{"compound": "ZrBr2(ad) + H(ad) → ZrBr(ad) + HBr(ad) on Si-terminated ZrSi2(021), axes chosen so that c < a < b", "method": "harmonic transition-state theory on rev-vdW-DF2", "remark": "this method missed its lab check on barriers; only an estimate, as no saddle converged", "log10 of the forward rate constant in s⁻¹ (200 °C, per site at unit coverages)": -8.9, "log10 of the forward rate constant in s⁻¹ (300 °C, per site at unit coverages)": -5.0, "log10 of the forward rate constant in s⁻¹ (400 °C, per site at unit coverages)": -2.2, "log10 of the backward rate constant in s⁻¹ (300 °C, per site at unit coverages)": 12.4}
{"compound": "dissociation of adsorbed HCHO into adsorbed CH2 and O on Cl-precovered Rh(111) (6.0 Cl atoms per nm²)", "system": "periodic surface cell of 1.01 square nanometres", "method": "harmonic transition-state theory on optB88-vdW//rev-vdW-DF2", "remark": "the same calculation in rev-vdW-DF2 missed its lab check on clean surfaces' barriers", "log10 of the forward rate constant in s⁻¹ (200 °C)": -1.3, "log10 of the forward rate constant in s⁻¹ (300 °C)": 1.0, "log10 of the forward rate constant in s⁻¹ (400 °C)": 2.7, "log10 of the backward rate constant in s⁻¹ (300 °C, per site at unit coverages)": 3.7, "log10 of the reaction probability per collision from the gas (300 °C, if the layer doesn't block it)": -9.4}
{"compound": "ZrCl3–H bond-breaking step ZrHCl3* → ZrCl3* + H* on Al-terminated D023-ZrAl3(110)", "method": "harmonic transition-state theory on optB88-vdW//rev-vdW-DF2", "remark": "the same calculation in rev-vdW-DF2 missed its lab check on barriers", "log10 of the forward rate constant in s⁻¹ (200 °C)": 6.2, "log10 of the forward rate constant in s⁻¹ (300 °C)": 7.5, "log10 of the forward rate constant in s⁻¹ (400 °C)": 8.5, "log10 of the backward rate constant in s⁻¹ (300 °C, per site at unit coverages)": 11.6}
{"compound": "the reaction Ir(hfac)(CO)2* + O* → Ir(CF3C(O)CC(CF3)O)(CO)2* + OH* on Ir(111) precovered with 5.0 O per nm²", "system": "1.61 nm² cell, hfac: hexafluoroacetylacetonate", "method": "harmonic transition-state theory on RPBE//rev-vdW-DF2", "remark": "may be too fast, as any rise to the separated fragments isn't counted", "log10 of the forward rate constant in s⁻¹ (200 °C, per site at unit coverages)": -15.4, "log10 of the forward rate constant in s⁻¹ (300 °C, per site at unit coverages)": -10.6, "log10 of the forward rate constant in s⁻¹ (400 °C, per site at unit coverages)": -7.2}